DFT results

We ran GGA-PBE on Nb₂SbO₇F (Amm2, #38) (remark: doubtful: the cell and its end members may not have kept one structure) and found that its energy of mixing from Sb3O7F and Nb3O7F in the Cmmm structure is 24.16 meV/atom.